Computed values

monoclinic CaAu2GeSe2Te2 (C2) by GGA-PBEsol => directionally averaged hole effective mass (harmonic mean) 0.518 m_0, G_Hill 8.56 GPa, modulus of elasticity (Hill average) 23.18 GPa, isotropic Poisson ratio (VRH) 0.353, polycrystalline P-wave velocity 2.345 km s⁻¹, polycrystalline shear wave velocity 1.117 km s⁻¹
orthorhombic ZnCd3Te4 (Pmm2) by GGA-PBEsol => directionally averaged hole effective mass (harmonic mean) 0.152 m_0, G_Hill 16.00 GPa, modulus of elasticity (Hill average) 42.74 GPa, isotropic Poisson ratio (VRH) 0.335, polycrystalline P-wave velocity 3.326 km s⁻¹